tetragonal P4 Zn1 (space group No. 92), electron transport | HSE06 with spin–orbit coupling | thermoelectric power at 900 K and a carrier density of 1e+18 cm⁻³ -757 μV/K | thermoelectric power at 900 K and a carrier density of 1e+19 cm⁻³ -562 μV/K | thermoelectric power at 900 K and a carrier density of 1e+20 cm⁻³ -365 μV/K | thermoelectric power at 900 K and a carrier density of 1e+21 cm⁻³ -176 μV/K
trigonal Se (space group P3121), electrons | r2SCAN with spin–orbit coupling (remark: The undoped crystal's own electrons and holes change the coefficient by 10 μV/K or more up to 10¹⁸ per cm³ at 900 K, and the second set's often at heavier doping and lower temperature too. Those values hang on the gap, and on giving electrons and holes the same relaxation time. r2SCAN usually makes a gap too narrow. HSE06 gives these bands a gap of 1.54 eV) | thermoelectric power at 900 K and a carrier density of 1e+18 cm⁻³ -530 μV/K | thermoelectric power at 900 K and a carrier density of 1e+19 cm⁻³ -385 μV/K | thermoelectric power at 900 K and a carrier density of 1e+20 cm⁻³ -219 μV/K | thermoelectric power at 900 K and a carrier density of 1e+21 cm⁻³ -136 μV/K
Zn2InAsO6 (space group C2/c), electrons | r2SCAN with spin–orbit coupling | thermoelectric power at 900 K and a carrier density of 1e+18 cm⁻³ -455 μV/K | thermoelectric power at 900 K and a carrier density of 1e+19 cm⁻³ -262 μV/K | thermoelectric power at 900 K and a carrier density of 1e+20 cm⁻³ -101 μV/K
cubic Lu2 O7 Ta2 (space group No. 227), hole-type charge carriers | r2SCAN with spin–orbit coupling (remark: The undoped crystal's own electrons and holes change the coefficient by 10 μV/K or more up to 10²⁰ per cm³ at 300 K, up to 10²¹ at 600 K and up to 10²¹ at 900 K, and the second set's often at heavier doping and lower temperature too. Those values hang on the overlap, and on giving electrons and holes the same relaxation time. r2SCAN can close a real gap. HSE06 gives these bands no gap) | thermoelectric power at 900 K and a carrier density of 1e+18 cm⁻³ 15 μV/K | thermoelectric power at 900 K and a carrier density of 1e+19 cm⁻³ 15 μV/K | thermoelectric power at 900 K and a carrier density of 1e+20 cm⁻³ 18 μV/K | thermoelectric power at 900 K and a carrier density of 1e+21 cm⁻³ 37 μV/K
delafossite CuInO2 (space group No. 166), hole-type charge carriers | r2SCAN with spin–orbit coupling (remark: The undoped crystal's own electrons and holes change the coefficient by 10 μV/K or more up to 10¹⁹ per cm³ at 600 K and up to 10²⁰ at 900 K, and the second set's often at heavier doping and lower temperature too. Those values, of which some even have their sign reversed, hang on the gap, and on giving electrons and holes the same relaxation time. r2SCAN usually makes a gap too narrow. HSE06 gives these bands a gap of 1.68 eV) | thermoelectric power at 900 K and a carrier density of 1e+18 cm⁻³ -190 μV/K | thermoelectric power at 900 K and a carrier density of 1e+19 cm⁻³ 94 μV/K | thermoelectric power at 900 K and a carrier density of 1e+20 cm⁻³ 460 μV/K | thermoelectric power at 900 K and a carrier density of 1e+21 cm⁻³ 277 μV/K
K4BeP2 (space group R-3m), holes | HSE06 with spin–orbit coupling | thermoelectric power at 900 K and a carrier density of 1e+18 cm⁻³ 832 μV/K | thermoelectric power at 900 K and a carrier density of 1e+19 cm⁻³ 634 μV/K | thermoelectric power at 900 K and a carrier density of 1e+20 cm⁻³ 435 μV/K | thermoelectric power at 900 K and a carrier density of 1e+21 cm⁻³ 234 μV/K
CuMg14AlO16 (space group Pmmm), electrons | HSE06 with spin–orbit coupling | thermoelectric power at 900 K and a carrier density of 1e+18 cm⁻³ -506 μV/K | thermoelectric power at 900 K and a carrier density of 1e+19 cm⁻³ -311 μV/K | thermoelectric power at 900 K and a carrier density of 1e+20 cm⁻³ -135 μV/K
rhombohedral Hf1 Nb3 O6 (space group No. 148), electron transport | HSE06 with spin–orbit coupling | thermoelectric power at 900 K and a carrier density of 1e+18 cm⁻³ -766 μV/K | thermoelectric power at 900 K and a carrier density of 1e+19 cm⁻³ -568 μV/K | thermoelectric power at 900 K and a carrier density of 1e+20 cm⁻³ -368 μV/K | thermoelectric power at 900 K and a carrier density of 1e+21 cm⁻³ -160 μV/K
triclinic Ba5 N6 Ti2 (space group No. 2), hole-type charge carriers | HSE06 with spin–orbit coupling | thermoelectric power at 900 K and a carrier density of 1e+18 cm⁻³ 778 μV/K | thermoelectric power at 900 K and a carrier density of 1e+19 cm⁻³ 580 μV/K | thermoelectric power at 900 K and a carrier density of 1e+20 cm⁻³ 381 μV/K | thermoelectric power at 900 K and a carrier density of 1e+21 cm⁻³ 181 μV/K
monoclinic In1 K1 P2 S7 (space group No. 5), electron transport | r2SCAN with spin–orbit coupling | thermoelectric power at 900 K and a carrier density of 1e+18 cm⁻³ -732 μV/K | thermoelectric power at 900 K and a carrier density of 1e+19 cm⁻³ -534 μV/K | thermoelectric power at 900 K and a carrier density of 1e+20 cm⁻³ -335 μV/K | thermoelectric power at 900 K and a carrier density of 1e+21 cm⁻³ -133 μV/K
rhombohedral La1 Mg3 Sb3 (space group No. 148), electron transport | HSE06 with spin–orbit coupling | thermoelectric power at 900 K and a carrier density of 1e+18 cm⁻³ -570 μV/K | thermoelectric power at 900 K and a carrier density of 1e+19 cm⁻³ -511 μV/K | thermoelectric power at 900 K and a carrier density of 1e+20 cm⁻³ -315 μV/K | thermoelectric power at 900 K and a carrier density of 1e+21 cm⁻³ -122 μV/K
monoclinic SrNb2O6, electron transport | r2SCAN with spin–orbit coupling | thermoelectric power at 900 K and a carrier density of 1e+18 cm⁻³ -768 μV/K | thermoelectric power at 900 K and a carrier density of 1e+19 cm⁻³ -570 μV/K | thermoelectric power at 900 K and a carrier density of 1e+20 cm⁻³ -372 μV/K | thermoelectric power at 900 K and a carrier density of 1e+21 cm⁻³ -180 μV/K